At the DFT (r2SCAN) level, Nb2MnRu (space group No. 225) shows an interband contribution to ε_2 at 3 eV of 21 and an interband contribution to ε_2 at 5 eV of 18.
At the r²SCAN+rVV10 level, SnSbP (space group Cm) shows an interband contribution to ε_2 at 3 eV of 18 and an interband contribution to ε_2 at 5 eV of 6.9.